First-principles data

| compound | symmetry | case | functional | remark | quadrupole coupling constant CQ(²⁷Al) [MHz] | quadrupole asymmetry parameter | net spin within the atom's Voronoi cell [electrons] | s-orbital spin population in the atom's PAW sphere [electrons] | p-orbital spin population in the atom's PAW sphere [electrons] | d-orbital spin population in the atom's PAW sphere [electrons] |
|---|---|---|---|---|---|---|---|---|---|---|
| 2H-AlN | - | complex formed by a substitutional Hf impurity at the Al site and the Al vacancy, charge +1, spin 3/2, about Cs symmetry, nucleus: Al with 4 N at 1.87 to 1.89 Å, 1.89 Å from the atom with the most spin, mean of 2 alike | HSE06 | the ground state is unsure | 4.05 | 0.23 | 0.004 | -0.003 | -0.004 | 0.005 |
| theta-Al2O3 | C2/m | vacancy of O next to interstitial H, charge 0, spin 1/2, on the O site with 3 Al at a mean 1.79 Å, about Cs symmetry, nucleus: Al with 3 O at 1.76 to 1.80 Å and 1 H at 1.93 Å, with the most spin, mean of 2 alike | HSE06 | this charge is never the stable one | 14.1 | 0.09 | 0.241 | 0.046 | 0.057 | 0.019 |